Computed values

Formula	Symmetry	Functional	Result
monoclinic KLiSrBr$_{4}$	P2$_{1}$/m, no. 11	r²SCAN+rVV10	field gradient Vzz (K) -0.85 ×10²¹ V/m²; field gradient's asymmetry (K) 0.79; quadrupole coupling size (K) 1.24 MHz; highest NQR line (K) 0.679 MHz; field gradient Vzz (Li) -0.037 ×10²¹ V/m²; field gradient's asymmetry (Li) 0.26
tetragonal FeIn$_{2}$Te$_{4}$	I$\bar{4}$, no. 82	r²SCAN+rVV10	field gradient Vzz (Fe) 13.9 ×10²¹ V/m²; field gradient's asymmetry (Fe) 0.69; field gradient Vzz (Te) -30.0 ×10²¹ V/m²; field gradient's asymmetry (Te) 0.46
orthorhombic YCuSnSeS$_{2}$	Cmcm, no. 63	r²SCAN	field gradient Vzz (Y) -1.82 ×10²¹ V/m²; field gradient's asymmetry (Y) 0.93; field gradient Vzz (Cu) 2.75 ×10²¹ V/m²; field gradient's asymmetry (Cu) 0.70; quadrupole coupling size (Cu) 14.7 MHz; highest NQR line (Cu) 7.90 MHz
orthorhombic Y$_{2}$PtSi	Amm2, no. 38	r²SCAN	field gradient Vzz (Si) 1.38 ×10²¹ V/m²; field gradient's asymmetry (Si) 0.73
monoclinic CsCrP$_{2}$S$_{7}$	C2, no. 5	r²SCAN	field gradient Vzz (Cs) 6.15 ×10²¹ V/m²; field gradient's asymmetry (Cs) 0.55; quadrupole coupling size (Cs) 0.510 MHz; highest NQR line (Cs) 0.106 MHz; field gradient Vzz (Cr) -0.62 ×10²¹ V/m²; field gradient's asymmetry (Cr) 0.32
monoclinic CrN$_{6}$H$_{18}$I$_{7}$	C2/m, no. 12	r²SCAN+U+rVV10	field gradient Vzz (Cr) -1.13 ×10²¹ V/m²; field gradient's asymmetry (Cr) 0.17; quadrupole coupling size (Cr) 4.08 MHz; highest NQR line (Cr) 2.05 MHz
Mn3Ru3ZnP4	P-6m2	r²SCAN	field gradient Vzz (Mn) -3.53 ×10²¹ V/m²; field gradient's asymmetry (Mn) 0.92; quadrupole coupling size (Mn) 28.1 MHz; highest NQR line (Mn) 7.55 MHz; field gradient Vzz (Ru) -7.38 ×10²¹ V/m²; field gradient's asymmetry (Ru) 0.96
orthorhombic Sc$_{2}$Rh$_{3}$Si$_{5}$	Ibam, no. 72	r²SCAN	field gradient Vzz (Sc) 1.25 ×10²¹ V/m²; field gradient's asymmetry (Sc) 0.05; quadrupole coupling size (Sc) 6.67 MHz; highest NQR line (Sc) 1.43 MHz
trigonal PbUCl$_{6}$	P$\bar{3}$1c, no. 163	r²SCAN+U	field gradient Vzz (Pb) -1.23 ×10²¹ V/m²; field gradient's asymmetry (Pb) 0.00; field gradient Vzz (Cl) 6.90 ×10²¹ V/m²; field gradient's asymmetry (Cl) 0.37; quadrupole coupling size (Cl) 13.6 MHz; highest NQR line (Cl) 6.97 MHz
cubic WNi$_{4}$Ru	F$\bar{4}$3m, no. 216	r²SCAN	field gradient Vzz (W) 0.00 ×10²¹ V/m²; field gradient Vzz (Ni) 0.31 ×10²¹ V/m²; field gradient's asymmetry (Ni) 0.00; quadrupole coupling size (Ni) 1.21 MHz; highest NQR line (Ni) 0.607 MHz; field gradient Vzz (Ru) 0.00 ×10²¹ V/m²
hexagonal BaRh$_{2}$Zn$_{3}$	P6/mmm, no. 191	r²SCAN	field gradient Vzz (Zn) 7.89 ×10²¹ V/m²; field gradient's asymmetry (Zn) 0.06; quadrupole coupling size (Zn) 23.3 MHz; highest NQR line (Zn) 6.97 MHz
tetragonal HgSbF$_{6}$	P4$_{2}$/mcm, no. 132	r²SCAN	field gradient Vzz (Sb) 1.34 ×10²¹ V/m²; field gradient's asymmetry (Sb) 0.12; quadrupole coupling size (Sb) 17.5 MHz; highest NQR line (Sb) 5.25 MHz
hexagonal CuRhO$_{2}$	P6$_{3}$/mmc, no. 194	r²SCAN	field gradient Vzz (O) 0.143 ×10²¹ V/m²; field gradient's asymmetry (O) 0.00; quadrupole coupling size (O) 0.088 MHz; highest NQR line (O) 0.027 MHz
orthorhombic Y$_{2}$MgRh$_{2}$	Immm, no. 71	r²SCAN	field gradient Vzz (Rh) -11.5 ×10²¹ V/m²; field gradient's asymmetry (Rh) 0.48
tetragonal RuZn$_{3}$	I4/mmm, no. 139	r²SCAN	field gradient Vzz (Ru) -9.23 ×10²¹ V/m²; field gradient's asymmetry (Ru) 0.00; quadrupole coupling size (Ru) 103 MHz; highest NQR line (Ru) 30.8 MHz
tetragonal Ti$_{2}$RhIn	P4/mmm, no. 123	r²SCAN	field gradient Vzz (In) -11.2 ×10²¹ V/m²; field gradient's asymmetry (In) 0.00; quadrupole coupling size (In) 209 MHz; highest NQR line (In) 34.9 MHz
rhombohedral Sr$_{3}$Pd$_{6}$PtB$_{2}$	R$\bar{3}$m, no. 166	r²SCAN	field gradient Vzz (Pd) -9.04 ×10²¹ V/m²; field gradient's asymmetry (Pd) 0.91; quadrupole coupling size (Pd) 144 MHz; highest NQR line (Pd) 38.7 MHz; field gradient Vzz (B) -0.42 ×10²¹ V/m²; field gradient's asymmetry (B) 0.00
orthorhombic CsLiLa$_{2}$Se$_{4}$	Cmcm, no. 63	r²SCAN+rVV10	field gradient Vzz (Cs) -3.17 ×10²¹ V/m²; field gradient's asymmetry (Cs) 0.21; quadrupole coupling size (Cs) 0.263 MHz; highest NQR line (Cs) 0.056 MHz; field gradient Vzz (Li) -0.063 ×10²¹ V/m²; field gradient's asymmetry (Li) 0.27
hexagonal YRhAl	P$\bar{6}$2m, no. 189	r²SCAN	field gradient Vzz (Y) -3.60 ×10²¹ V/m²; field gradient's asymmetry (Y) 0.92; field gradient Vzz (Al) 1.06 ×10²¹ V/m²; field gradient's asymmetry (Al) 0.11; quadrupole coupling size (Al) 3.75 MHz; highest NQR line (Al) 1.12 MHz
K2AgEuCl6	R-3m	r²SCAN+rVV10	field gradient Vzz (K) -0.23 ×10²¹ V/m²; field gradient's asymmetry (K) 0.00; quadrupole coupling size (K) 0.340 MHz; highest NQR line (K) 0.170 MHz; field gradient Vzz (Ag) -0.68 ×10²¹ V/m²; field gradient's asymmetry (Ag) 0.00
tetragonal LaPdAl$_{3}$	I$\bar{4}$m2, no. 119	r²SCAN	field gradient Vzz (La) 3.47 ×10²¹ V/m²; field gradient's asymmetry (La) 0.00; quadrupole coupling size (La) 17.3 MHz; highest NQR line (La) 3.70 MHz; field gradient Vzz (Pd) -3.30 ×10²¹ V/m²; field gradient's asymmetry (Pd) 0.00
cubic Y$_{6}$Al$_{2}$C	Fm$\bar{3}$m, no. 225	r²SCAN	field gradient Vzz (Y) -11.2 ×10²¹ V/m²; field gradient's asymmetry (Y) 0.00; field gradient Vzz (Al) 0.00 ×10²¹ V/m²; field gradient Vzz (C) 0.00 ×10²¹ V/m²
CuZnP	R3m	r²SCAN	field gradient Vzz (Cu) 8.36 ×10²¹ V/m²; field gradient's asymmetry (Cu) 0.00; quadrupole coupling size (Cu) 44.5 MHz; highest NQR line (Cu) 22.2 MHz; field gradient Vzz (Zn) -3.46 ×10²¹ V/m²; field gradient's asymmetry (Zn) 0.01
La3Mg7In2	R-3m	r²SCAN	field gradient Vzz (In) -9.30 ×10²¹ V/m²; field gradient's asymmetry (In) 0.00; quadrupole coupling size (In) 174 MHz; highest NQR line (In) 28.9 MHz